Simulation summary

When MgW6O12 (space group R-3, rhombohedral) is calculated with HSE06, the calculated bandgap energy is 2.2 eV.

We ran r2SCAN on the (010) surface of FePd3In (space group Cmmm, orthorhombic) (slab: large) and found that its meta-GGA (r2SCAN) adsorption energy for *H is 0.23 eV, its meta-GGA (r2SCAN) adsorption energy for *O is 1.52 eV and its E_ads(H) − E_ads(O) (r2SCAN) is -1.29 eV.

We ran r2SCAN on Ca2ErTaO6 (space group R3, rhombohedral) (remark: without LO-TO splitting) and found that its ω_max(Γ) is 794 cm^-1.

We ran r2SCAN on CsInO2 (space group R-3m, rhombohedral) and found that its net magnetic moment μ is 0.0 μB per atom.

We ran r²SCAN+rVV10 on Nd2SeS2 (space group Pnma) and found that its shear modulus of elasticity is 43 GPa and its Young's modulus of elasticity is 110 GPa.

When NiGa (space group Cmcm, orthorhombic) is calculated with r2SCAN, the mass per unit volume is 8.57 g/cc, the energy above the convex hull of competing phases is 158 meV/atom, the cohesive energy is 3.99 eV per atom and the electronic DOS g(E_F) is 0.48 per eV per atom.

When GeSiS3 (space group Pc) is calculated with r²SCAN+rVV10, the average volume per atom is 24 Å^3/atom.

We ran r²SCAN+rVV10 on Sb8Te (space group P-3m1, trigonal) and found that its net magnetic moment μ is 0.0 μB per atom.